We ran LAK on r²SCAN geometries on an O atom (bonded to 1 In and 2 Zn; to 1 In and 3 Zn without the defect; 3.01 Å from the defect) at an O vacancy holding one H (charge +1; as H on metal; the missing O was bonded to 1 In and 3 Zn; nearest metals In at 1.8 Å, Zn at 2.1 Å, Zn at 2.2 Å, Zn at 2.2 Å and In at 3.3 Å) in amorphous indium zinc oxide with an atomic In:Zn ratio of 1:3 (remark: such values missed their lab check; a learned potential made the glass) and found that its ¹⁷O quadrupolar coupling constant C_Q is 4.17 MHz.
We ran HSE06 on r²SCAN geometries on an O atom (bonded to 3 In and 1 Ga; 2.78 Å from the defect) at an O vacancy holding two H (charge 0; as two H on metals; the missing O was bonded to 2 In and 1 Ga; nearest metals Ga at 1.7 Å, In at 2.2 Å, In at 2.2 Å, In at 3.6 Å and Ga at 3.7 Å) in amorphous indium gallium oxide with an atomic In:Ga ratio of 1:1 (remark: such values missed their lab check; a learned potential made the glass) and found that its ¹⁷O quadrupolar coupling constant C_Q is -2.68 MHz.
When an O atom (bonded to 3 In and 1 Zn; 2.47 Å from the defect) at an O vacancy with one H 3.3 Å away (charge -1; as H on metal; the missing O was bonded to 3 In and 1 Zn; the metals nearest to the vacant site are In at 1.8 Å, In at 1.9 Å, In at 2.0 Å, In at 3.4 Å and In at 3.5 Å) in amorphous indium zinc oxide with an atomic In:Zn ratio of 2:1 is calculated with LAK on r²SCAN geometries (remark: such values missed their lab check; a learned potential made the glass; metals trap two of the electrons, and in HSE06 such forms are almost never as stable as charge +1), the ¹⁷O quadrupolar coupling constant C_Q is 3.33 MHz.
When an O atom (bonded to 3 In and 1 Zn; 2.88 Å from the defect) at interstitial H (charge +1; as a hydroxyl; nearest metals Zn at 2.5 Å, In at 2.6 Å, In at 2.6 Å, In at 3.3 Å and Zn at 3.4 Å) in amorphous multicomponent oxide with In, Ga and Zn cations in a mole ratio of 4:1:1 is calculated with DFT-r2SCAN (remark: such values missed their lab check; a learned potential made the glass), the ¹⁷O quadrupolar coupling constant C_Q is -1.55 MHz and the EFG asymmetry parameter η is 0.59.
We ran LAK on r²SCAN geometries on an O atom (bonded to 3 Ga; 3.56 Å from the defect) at an O vacancy holding two H (charge +2; as one H on metal and a hydroxyl; the missing O was bonded to 3 Ga; nearest metals Ga at 1.9 Å, Ga at 1.9 Å, Ga at 3.1 Å, Ga at 3.8 Å and Ga at 3.9 Å) in amorphous indium gallium oxide with an atomic In:Ga ratio of 1:5 (remark: such values missed their lab check; a learned potential made the glass) and found that its ¹⁷O quadrupolar coupling constant C_Q is 5.83 MHz.
When an O atom (of a hydroxyl; neighbours Ga at 1.84 Å (which has 4 O), In at 2.11 Å (6 O); H at 1.002 Å; 1.0 Å from the defect) at an O vacancy holding two H (charge +2; as one H on metal and a hydroxyl; the missing O was bonded to 1 In, 1 Ga and 1 Zn; nearest metals Zn at 1.9 Å, Ga at 2.1 Å, In at 2.9 Å, Ga at 3.3 Å and Ga at 3.3 Å) in amorphous In-Ga-Zn oxide (In:Ga:Zn = 1:2:1) is calculated with LAK on r²SCAN geometries (remark: such values missed their lab check; a learned potential made the glass; the sign means little, as η is near 1), the ¹⁷O quadrupolar coupling constant C_Q is 5.30 MHz and the EFG asymmetry parameter η is 0.96.
When an O atom (bonded to 2 In, 1 Ga and 1 Zn; 3.05 Å from the defect) at an O vacancy holding one H (charge +1; as H on metal; the missing O was bonded to 1 In and 2 Ga; nearest metals Ga at 1.7 Å, Ga at 2.1 Å, In at 2.5 Å, Ga at 3.0 Å and Zn at 3.6 Å) in amorphous multicomponent oxide with In, Ga and Zn cations in a mole ratio of 3:2:1 is calculated with LAK on r²SCAN geometries (remark: such values missed their lab check; a learned potential made the glass; the sign means little, as η is near 1), the ¹⁷O quadrupolar coupling constant C_Q is -1.84 MHz.
When an O atom (bonded to 1 In, 1 Ga and 2 Zn; to 1 Ga and 2 Zn without the defect; 2.92 Å from the defect) at an O vacancy (charge +2; the missing O was bonded to 1 Ga and 2 Zn; nearest metals Zn at 2.0 Å, Ga at 2.4 Å, Zn at 2.7 Å, Zn at 2.8 Å and Ga at 3.3 Å) in amorphous multicomponent oxide with In, Ga and Zn cations in a mole ratio of 2:1:3 is calculated with LAK on r²SCAN geometries (remark: such values missed their lab check; a learned potential made the glass; includes a lasting rearrangement of the glass), the ¹⁷O quadrupolar coupling constant C_Q is -2.23 MHz.
When an O atom (bonded to 1 Ga and 2 Zn; 1.92 Å from the defect) at interstitial H (charge +1; as a hydroxyl; nearest metals Ga at 2.4 Å, Zn at 2.5 Å, In at 2.6 Å, In at 2.8 Å and Zn at 3.4 Å) in amorphous multicomponent oxide with In, Ga and Zn cations in a mole ratio of 1:4:1 is calculated with HSE06 on r²SCAN geometries (remark: such values missed their lab check; a learned potential made the glass), the ¹⁷O quadrupolar coupling constant C_Q is -2.80 MHz.
We ran LAK on r²SCAN geometries on an O atom (neighbours Ga at 1.78 Å (which has 4 O), Zn at 1.95 Å (5 O), Zn at 1.97 Å (4 O); 3.54 Å from the defect) at an O vacancy (charge 0; the missing O was bonded to 3 Ga and 1 Zn; nearest metals Ga at 1.6 Å, Ga at 1.8 Å, Ga at 2.1 Å, Zn at 2.7 Å and Ga at 3.5 Å) in amorphous gallium zinc oxide with an atomic Ga:Zn ratio of 5:1 (remark: such values missed their lab check; a learned potential made the glass) and found that its ¹⁷O quadrupolar coupling constant C_Q is -4.66 MHz and its EFG asymmetry parameter η is 0.89.
When an O atom (bonded to 4 Zn at 1.93 to 2.15 Å) in amorphous gallium zinc oxide with an atomic Ga:Zn ratio of 1:1 (defect-free, quenched sample 6) is calculated with r²SCAN with semicore states (remark: such values missed their lab check; a learned potential made the glass), the ¹⁷O quadrupolar coupling constant C_Q is -3.34 MHz.
When an O atom (bonded to 1 In and 2 Ga; 3.21 Å from the defect) at an O vacancy holding one H (charge -1; as H on metal; the missing O was bonded to 1 In and 2 Ga; nearest metals Ga at 1.6 Å, In at 1.7 Å, Ga at 2.1 Å, Ga at 3.2 Å and Ga at 3.8 Å) in amorphous indium gallium oxide with an atomic In:Ga ratio of 1:2 is calculated with LAK on r²SCAN geometries (remark: such values missed their lab check; a learned potential made the glass; metals trap two of the electrons, and in HSE06 such forms are almost never as stable as charge +1), the ¹⁷O quadrupolar coupling constant C_Q is 4.25 MHz.
We ran DFT-r2SCAN on an O atom (bonded to 3 In and 1 Zn; 3.53 Å from the defect) at interstitial H (charge +1; as a hydroxyl; nearest metals In at 2.5 Å, Ga at 2.6 Å, Zn at 2.6 Å, In at 2.6 Å and In at 2.7 Å) in amorphous multicomponent oxide with In, Ga and Zn cations in a mole ratio of 3:1:1 (remark: such values missed their lab check; a learned potential made the glass) and found that its ¹⁷O quadrupolar coupling constant C_Q is -1.42 MHz and its EFG asymmetry parameter η is 0.81.
We ran LAK on r²SCAN geometries on an O atom (bonded to 1 In, 1 Ga and 1 Zn at 1.83 to 2.15 Å) (the lower in coupling of 2 such) in non-crystalline InGaZnO<sub>4</sub> formed by cooling at 3 kelvin per picosecond (defect-free, quenched sample 6) (remark: such values missed their lab check; a learned potential made the glass) and found that its ¹⁷O quadrupolar coupling constant C_Q is 4.09 MHz.
We ran HSE06 on r²SCAN geometries on an O atom (neighbours Ga at 1.84 Å (which has 4 O), Ga at 1.87 Å (4 O), Zn at 2.06 Å (2 O); 3.32 Å from the defect) at an O vacancy (charge 0; the missing O was bonded to 2 Ga and 2 Zn; nearest metals Zn at 1.6 Å, Zn at 1.6 Å, Ga at 1.9 Å, Ga at 2.5 Å and Ga at 3.5 Å) in amorphous gallium zinc oxide with an atomic Ga:Zn ratio of 2:1 (remark: such values missed their lab check; a learned potential made the glass) and found that its ¹⁷O quadrupolar coupling constant C_Q is 5.63 MHz and its EFG asymmetry parameter η is 0.87.
We ran LAK on r²SCAN geometries on an O atom (bonded to 2 In and 3 Zn; 3.57 Å from the defect) at interstitial H (charge -1; as a hydroxyl; nearest metals Zn at 2.4 Å, Zn at 2.4 Å, Zn at 2.4 Å, Zn at 2.4 Å and In at 2.5 Å) in amorphous indium zinc oxide with an atomic In:Zn ratio of 1:2 (remark: such values missed their lab check; a learned potential made the glass; it may ionize in a larger cell; metals trap two of the electrons, and in HSE06 such forms are almost never as stable as charge +1) and found that its ¹⁷O quadrupolar coupling constant C_Q is 2.68 MHz.
When an O atom (bonded to 2 In and 1 Ga; 3.39 Å from the defect) at interstitial H (charge -1; as a hydroxyl; nearest metals Ga at 2.4 Å, In at 2.6 Å, Ga at 2.8 Å, In at 3.0 Å and In at 3.1 Å) in amorphous indium gallium oxide with an atomic In:Ga ratio of 2:1 is calculated with LAK on r²SCAN geometries (remark: such values missed their lab check; a learned potential made the glass; metals trap two of the electrons, and in HSE06 such forms are almost never as stable as charge +1), the ¹⁷O quadrupolar coupling constant C_Q is 5.39 MHz.
We ran DFT-r2SCAN on an O atom (bonded to 3 Ga; 3.01 Å from the defect) at an O vacancy holding one H (charge +1; as H on metal; the missing O was bonded to 3 Ga; nearest metals Ga at 1.7 Å, Ga at 1.9 Å, Ga at 2.8 Å, Ga at 2.9 Å and Ga at 3.2 Å) in Ga<sub>2</sub>O<sub>3</sub> (amorphous) (remark: such values missed their lab check; a learned potential made the glass) and found that its ¹⁷O quadrupolar coupling constant C_Q is 5.60 MHz and its EFG asymmetry parameter η is 0.50.
When an O atom (bonded to 1 Ga and 3 Zn; 3.13 Å from the defect) at an O vacancy holding one H (charge -1; as H on metal; the missing O was bonded to 1 Ga and 3 Zn; nearest metals Zn at 1.7 Å, Ga at 1.9 Å, Zn at 1.9 Å, Zn at 2.0 Å and Zn at 3.5 Å) in amorphous gallium zinc oxide with an atomic Ga:Zn ratio of 1:2 is calculated with LAK on r²SCAN geometries (remark: such values missed their lab check; a learned potential made the glass; it may ionize in a larger cell; metals trap two of the electrons, and in HSE06 such forms are almost never as stable as charge +1), the ¹⁷O quadrupolar coupling constant C_Q is -2.52 MHz.
We ran LAK on r²SCAN geometries on an O atom (bonded to 3 Ga; 2.67 Å from the defect) at an O vacancy holding one H (charge +1; as H on metal; the missing O was bonded to 1 In and 2 Ga; nearest metals Ga at 1.8 Å, In at 1.9 Å, Ga at 2.8 Å, Ga at 3.3 Å and Ga at 3.4 Å) in amorphous multicomponent oxide with In, Ga and Zn cations in a mole ratio of 2:3:1 (remark: such values missed their lab check; a learned potential made the glass; the sign means little, as η is near 1) and found that its ¹⁷O quadrupolar coupling constant C_Q is -2.75 MHz.
When an O atom (bonded to 1 Ga and 3 Zn; 3.63 Å from the defect) at interstitial H (charge +1; as a hydroxyl; nearest metals Zn at 2.4 Å, Zn at 2.5 Å, Zn at 2.5 Å, Zn at 2.6 Å and Zn at 2.6 Å) in amorphous gallium zinc oxide with an atomic Ga:Zn ratio of 1:5 is calculated with HSE06 on r²SCAN geometries (remark: such values missed their lab check; a learned potential made the glass), the ¹⁷O quadrupolar coupling constant C_Q is -2.65 MHz.
We ran LAK on r²SCAN geometries on an O atom (bonded to 2 Ga and 2 Zn; 2.95 Å from the defect) at interstitial H (charge +1; as a hydroxyl; nearest metals Zn at 2.5 Å, Ga at 2.7 Å, In at 2.8 Å, Zn at 3.0 Å and Zn at 3.1 Å) in amorphous multicomponent oxide with In, Ga and Zn cations in a mole ratio of 1:3:6 (remark: such values missed their lab check; a learned potential made the glass; the sign means little, as η is near 1) and found that its ¹⁷O quadrupolar coupling constant C_Q is -3.28 MHz.
We ran HSE06 on r²SCAN geometries on an O atom (bonded to 2 In and 1 Ga; 3.68 Å from the defect) at an O vacancy holding one H (charge -1; as H on metal; the missing O was bonded to 3 In and 1 Ga; nearest metals In at 1.8 Å, Ga at 1.9 Å, In at 2.4 Å, In at 2.8 Å and In at 3.4 Å) in amorphous multicomponent oxide with In, Ga and Zn cations in a mole ratio of 10:1:1 (remark: such values missed their lab check; a learned potential made the glass; it may ionize in a larger cell; metals trap two of the electrons, and in HSE06 such forms are almost never as stable as charge +1) and found that its ¹⁷O quadrupolar coupling constant C_Q is 5.72 MHz.
When an O atom (of a hydroxyl; neighbours Ga at 1.97 Å (which has 4 O), In at 2.34 Å (5 O), In at 2.64 Å (6 O); H at 0.986 Å; 0.99 Å from the defect) at an O vacancy holding two H (charge +2; as one H on metal and a hydroxyl; the missing O was bonded to 2 In and 2 Ga; nearest metals Ga at 1.8 Å, In at 2.4 Å, Ga at 2.4 Å, In at 2.4 Å and Ga at 3.4 Å) in amorphous In-Ga oxide (In:Ga = 3:1) is calculated with LAK on r²SCAN geometries (remark: such values missed their lab check; a learned potential made the glass; the sign means little, as η is near 1), the ¹⁷O quadrupolar coupling constant C_Q is -5.31 MHz and the EFG asymmetry parameter η is 0.90.
We ran HSE06 on r²SCAN geometries on an O atom (bonded to 3 In and 1 Zn; 3.14 Å from the defect) at an O vacancy (charge 0; the missing O was bonded to 3 In; nearest metals In at 1.7 Å, In at 1.8 Å, In at 2.1 Å, In at 3.5 Å and In at 3.8 Å) in amorphous In-Zn oxide (In:Zn = 5:1) (remark: such values missed their lab check; a learned potential made the glass; it may ionize in a larger cell) and found that its ¹⁷O quadrupolar coupling constant C_Q is 1.43 MHz.
When an O atom (bonded to 2 In, 1 Ga and 1 Zn; 3.20 Å from the defect) at an O vacancy with one H 4.3 Å away (charge -1; as H on metal; the missing O was bonded to 2 In and 2 Zn; the metals nearest to the vacant site are In at 1.7 Å, Zn at 1.9 Å, Zn at 2.0 Å, Zn at 2.6 Å and Zn at 3.3 Å) in amorphous In-Ga-Zn oxide (In:Ga:Zn = 1:1:2) is calculated with DFT-r2SCAN (remark: such values missed their lab check; a learned potential made the glass; it may ionize in a larger cell; metals trap two of the electrons, and in HSE06 such forms are almost never as stable as charge +1; includes a lasting rearrangement of the glass), the ¹⁷O quadrupolar coupling constant C_Q is 2.26 MHz and the EFG asymmetry parameter η is 0.63.